We ran hybrid DFT (HSE06) on IrRuLaP<sub>2</sub> (space group I-4m2) and found that its elastic modulus C<sub>33</sub> is 154.8 GPa, its elastic modulus C<sub>44</sub> is 26.40 GPa, its VRH Poisson's ratio is 0.307, its speed of sound (longitudinal, polycrystalline) is 4.889 km/s, its transverse acoustic velocity v<sub>T</sub> in polycrystalline form is 2.579 km/s and its Debye temperature Θ<sub>D</sub> from the average sound velocity is 329.5 K.
When GaCdMg<sub>2</sub>Ba (space group I4mm) is calculated with DFT (PBEsol), the elastic modulus C<sub>33</sub> is 50.90 GPa, the elastic modulus C<sub>44</sub> is 22.80 GPa, the Drude ħω_p (rms average over x, y and z) is 4.106 eV, the ħω_p,ab is 3.686 eV, the c-axis unscreened plasma energy is 4.837 eV and the direction-averaged ρλ is 17.14 10⁻¹⁶ Ω m².
We ran DFT (PBEsol) on InAlSb2 (space group P3m1) and found that its elastic modulus C<sub>33</sub> is 97.75 GPa, its elastic modulus C<sub>44</sub> is 19.37 GPa, its VRH Poisson's ratio is 0.284, its H<sub>V</sub> (empirical estimate) is 3.647 GPa, its speed of sound (longitudinal, polycrystalline) is 3.992 km/s and its transverse acoustic velocity v<sub>T</sub> in polycrystalline form is 2.193 km/s.
We ran rVV10 on Sn<sub>2</sub>Se<sub>3</sub>Te (space group P3m1) and found that its elastic modulus C<sub>33</sub> is 28.38 GPa, its elastic modulus C<sub>44</sub> is 7.12 GPa and its VRH Poisson's ratio is 0.342.
We ran DFT (PBEsol) on Rh5Ru (space group P4/mmm) and found that its elastic modulus C<sub>33</sub> is 489.9 GPa, its elastic modulus C<sub>44</sub> is 218.2 GPa, its Drude ħω_p (rms average over x, y and z) is 8.372 eV, its ħω_p,ab is 8.812 eV, its c-axis unscreened plasma energy is 7.415 eV and its direction-averaged ρλ is 4.110 10⁻¹⁶ Ω m².
We ran DFT (PBEsol) on Au<sub>4</sub>Nb (space group I4/m) and found that its elastic modulus C<sub>33</sub> is 216.6 GPa, its elastic modulus C<sub>44</sub> is 43.11 GPa, its VRH Poisson's ratio is 0.420, its speed of sound (longitudinal, polycrystalline) is 3.673 km/s, its transverse acoustic velocity v<sub>T</sub> in polycrystalline form is 1.360 km/s and its Debye temperature Θ<sub>D</sub> from the average sound velocity is 179.0 K.
When NbSc<sub>2</sub>B<sub>6</sub> (space group P6/mmm) is calculated with DFT (r2SCAN), the elastic modulus C<sub>33</sub> is 421.7 GPa, the elastic modulus C<sub>44</sub> is 240.9 GPa, the VRH Poisson's ratio is 0.117, the speed of sound (longitudinal, polycrystalline) is 10.74 km/s, the transverse acoustic velocity v<sub>T</sub> in polycrystalline form is 7.072 km/s and the Debye temperature Θ<sub>D</sub> from the average sound velocity is 1083 K.
We ran rev-vdW-DF2 on ZnSiSb<sub>2</sub> (space group I-42d) and found that its elastic modulus C<sub>33</sub> is 75.93 GPa, its elastic modulus C<sub>44</sub> is 37.98 GPa, its Γ-point frequency of the computational cell's topmost phonon branch is 325.3 cm⁻¹, its VRH Poisson's ratio is 0.254, its speed of sound (longitudinal, polycrystalline) is 4.248 km/s and its transverse acoustic velocity v<sub>T</sub> in polycrystalline form is 2.440 km/s.
We ran DFT (PBEsol) on V4NbC4 (space group I4/m) and found that its elastic modulus C<sub>33</sub> is 525.0 GPa, its elastic modulus C<sub>44</sub> is 132.6 GPa, its VRH Poisson's ratio is 0.253, its speed of sound (longitudinal, polycrystalline) is 8.429 km/s, its transverse acoustic velocity v<sub>T</sub> in polycrystalline form is 4.846 km/s and its Debye temperature Θ<sub>D</sub> from the average sound velocity is 741.3 K.
We ran DFT (PBEsol) on Pt<sub>6</sub>YSb (space group P4/mmm) and found that its elastic modulus C<sub>33</sub> is 267.5 GPa, its elastic modulus C<sub>44</sub> is 68.95 GPa, its VRH Poisson's ratio is 0.381, its speed of sound (longitudinal, polycrystalline) is 4.011 km/s, its transverse acoustic velocity v<sub>T</sub> in polycrystalline form is 1.758 km/s and its Debye temperature Θ<sub>D</sub> from the average sound velocity is 231.8 K.
When TiCdSO<sub>6</sub> (space group P312) is calculated with B3LYP, the elastic modulus C<sub>33</sub> is 159.7 GPa, the elastic modulus C<sub>44</sub> is 30.87 GPa, the VRH Poisson's ratio is 0.328, the speed of sound (longitudinal, polycrystalline) is 6.618 km/s, the transverse acoustic velocity v<sub>T</sub> in polycrystalline form is 3.352 km/s and the Debye temperature Θ<sub>D</sub> from the average sound velocity is 501.5 K.
We ran DFT (PBEsol) on ZnAgAu<sub>2</sub>Zr<sub>2</sub>Mg<sub>2</sub> (space group P-4m2) and found that its elastic modulus C<sub>33</sub> is 141.2 GPa, its elastic modulus C<sub>44</sub> is 69.17 GPa, its VRH Poisson's ratio is 0.334, its speed of sound (longitudinal, polycrystalline) is 4.330 km/s, its transverse acoustic velocity v<sub>T</sub> in polycrystalline form is 2.162 km/s and its Debye temperature Θ<sub>D</sub> from the average sound velocity is 275.4 K.
When ZrSrN<sub>2</sub> (space group R-3m) is calculated with DFT (r2SCAN), the elastic modulus C<sub>33</sub> is 348.6 GPa, the elastic modulus C<sub>44</sub> is 106.0 GPa, the VRH Poisson's ratio is 0.209, the speed of sound (longitudinal, polycrystalline) is 7.359 km/s, the transverse acoustic velocity v<sub>T</sub> in polycrystalline form is 4.463 km/s and the Debye temperature Θ<sub>D</sub> from the average sound velocity is 600.5 K.
We ran DFT (PBEsol) on BiInRb<sub>2</sub>Br<sub>6</sub> (space group R3) and found that its elastic modulus C<sub>33</sub> is 14.60 GPa, its elastic modulus C<sub>44</sub> is 8.27 GPa, its Γ-point frequency of the computational cell's topmost phonon branch is 145.5 cm⁻¹, its VRH Poisson's ratio is 0.358, its speed of sound (longitudinal, polycrystalline) is 2.270 km/s and its transverse acoustic velocity v<sub>T</sub> in polycrystalline form is 1.068 km/s.
When Ru<sub>2</sub>SiP (space group P4/mmm) is calculated with vdW-DF2, the elastic modulus C<sub>33</sub> is 304.3 GPa, the elastic modulus C<sub>44</sub> is 73.92 GPa, the VRH Poisson's ratio is 0.293, the speed of sound (longitudinal, polycrystalline) is 6.136 km/s, the transverse acoustic velocity v<sub>T</sub> in polycrystalline form is 3.319 km/s and the Debye temperature Θ<sub>D</sub> from the average sound velocity is 459.3 K.
We ran vdW-DF3-opt1 on Mg<sub>2</sub>CaPAs (space group P3m1) and found that its elastic modulus C<sub>33</sub> is 95.91 GPa, its elastic modulus C<sub>44</sub> is 46.03 GPa, its VRH Poisson's ratio is 0.209, its speed of sound (longitudinal, polycrystalline) is 6.191 km/s, its transverse acoustic velocity v<sub>T</sub> in polycrystalline form is 3.755 km/s and its Debye temperature Θ<sub>D</sub> from the average sound velocity is 440.8 K.